Simulation summary

[r2SCAN meta-GGA] Ti2NbAlC in #123: magnitude of C_Q(Nb) = 169 MHz, position of the highest-frequency peak in the niobium NQR spectrum = 28.2 MHz, V_zz at the Al nucleus = 0.67 ×10²¹ V/m², EFG asymmetry (Al) = 0.00, magnitude of C_Q(Al) = 2.38 MHz, position of the highest-frequency peak in the aluminum NQR spectrum = 0.714 MHz
[r2SCAN+rVV10] C10H10BrNO3S in #2: magnitude of C_Q(S) = 8.67 MHz, position of the highest-frequency peak in the sulfur NQR spectrum = 4.34 MHz, V_zz at the Br nucleus = 73.8 ×10²¹ V/m², EFG asymmetry (Br) = 0.10, magnitude of C_Q(Br) = 551 MHz, position of the highest-frequency peak in the bromine NQR spectrum = 276 MHz
[r2SCAN+rVV10] ordered CsBr0.2Cl0.8 in #87: magnitude of C_Q(Cl) = 0.448 MHz, position of the highest-frequency peak in the chlorine NQR spectrum = 0.225 MHz
[r2SCAN+rVV10] Li2SrPbSb2 in #164: magnitude of C_Q(Sb) = 28.7 MHz, position of the highest-frequency peak in the antimony NQR spectrum = 8.60 MHz